Computed values

DFT-PBEsol gives AgAlS2 (R3m, #160) a calculated E_gap of 1.66 eV. As measured, AgAlS2 (chalcopyrite, I-42d) has a band gap of 3.13 eV.

HSE06+D3(BJ) gives As3Ga3In2N3Sb (P31m, #157) a calculated E_gap of 0.00 eV.

MS-B86bl predicts that Ir8Cu (I4/mmm) has a calculated E_gap of 0.00 eV.

DFT-HSE06 gives Nb3RuMo4 (P4/mmm) a calculated E_gap of 0.00 eV.